DFT results

compound & space group & case & functional & remark & result \\
\hline
BaZrTeO6 & P312 & - & PBE0 & - & ε∞ 3.19; min. optical phonon freq. (Γ point) 91 cm^-1; maximum zone-center phonon frequency with LO-TO splitting 728 cm^-1 \\
YNaB8 & Cmmm & (201) facet & r2SCAN & - & vacuum work function 3.77 eV \\
V4C2P & Cmcm & - & r2SCAN & - & modulus of rigidity (G) 119 GPa; Young's modulus 308 GPa \\
Y2In2Te3Se & R3m & - & r2SCAN with the gap of HSE06, with independent particles & - & Im(ñ) of the film at 365 nm 1.90; film refractive index at 365 nm 4.18 \\
ZnN2O2F4 & Pmmn & - & the Bethe-Salpeter equation for an X-ray absorption spectrum (on r2SCAN's bands) & - & BSE-calculated cross-section σ at the first peak of the nitrogen K-edge NEXAFS spectrum 17.14 Mb \\
Al4O11As2 & P-1 & - & r2SCAN+D4 & - & density ρ 3.20 g/cm³; energy above the lowest-energy combination of other phases 74 meV atom⁻¹ \\
PaTe5 & Cmcm & - & vdW-DF-cx & - & density ρ 6.83 g/cm³; energy above the lowest-energy combination of other phases 78 meV atom⁻¹; N(EF) 0.59 per eV per atom \\
Sn2ZrO6 & Cmmm & - & DD-r2SCANH with spin-orbit coupling & - & computed electronic band gap 4.35 eV \\
CuTlO & I-4m2 & (001) facet & r2SCAN+U & - & surface energy σ 0.26 J m-2 \\
SnNiTh & F-43m & - & r2SCAN & - & bulk modulus 105 GPa \\
Zn3SiP2Se2 & P-4m2 & - & HSE06 & - & computed electronic band gap 1.45 eV \\
La6Co2Ga & Immm & - & r2SCAN & the magnetic order is undecided & net spin moment 0.00 μB/atom \\
SnZrO4 & Pca21 & - & r2SCAN & - & modulus of rigidity (G) 79 GPa; Young's modulus 207 GPa \\
AgIr2HfMg2 & P4/mmm & - & r2SCAN & - & room-temperature resistivity 8.9 micro-ohm cm \\
YCa2Te3 & P4/nmm & - & linear response in PBEsol & - & electron-phonon coupling parameter λel-ph 0.45 \\
BaCaHg4 & P6/mmm & - & r2SCAN & - & net spin moment 0.00 μB/atom \\